DFT results

We ran r2SCAN ΔSCF on r2SCAN+rVV10 geometries on a surface Mo atom (bonded to O and 10 Mo, and to F of the adsorbate; 1.1 Å below the adsorbate-free surface's top heavy atom) beside intact adsorbed CF2 on Mo(110), with half a layer of O in threefold hollows (2×1) (coverage 0.89 per nm²) (remark: its lab check passed, but had no case like this) and found that its BE(Mo 3d5/2) relative to the Fermi edge with single-line experimental calibration is 228.14 eV, its XPS chemical shift of Mo 3d5/2 from the substrate component is 0.24 eV, its Mo 3d5/2 BE shift from the substrate line (initial-state part only) is 0.38 eV and its core-hole screening contribution to the Mo 3d5/2 BE shift relative to the substrate signal is -0.14 eV.